Calculated properties

With DFT (r2SCAN), we obtain for La migration by the vacancy mechanism in MoN [Pnma] (on Mo's site, paired with a vacancy of Mo, axes b < c < a) (remark: this method missed its lab check; the perfect host can distort, which makes this less sure; a structure wasn't relaxed in its final electronic state) an activation energy of diffusion at a fixed vacancy concentration of 1.57 eV.

Calculations on Ag diffusion via vacancies in hexagonal MoC [P6̄m2] (on C's site, paired with a vacancy of C) with RPBE on r²SCAN geometries (remark: the same calculation in r2SCAN missed its lab check; an upper bound) yield an activation energy of diffusion at a fixed vacancy concentration of 1.96 eV.

Calculations on Os diffusion via vacancies in cubic NbC [Fm3̄m] (on C's site, paired with a vacancy of C) with DFT (r2SCAN) (remark: this method missed its lab check) yield an activation energy of diffusion at a fixed vacancy concentration of 2.34 eV.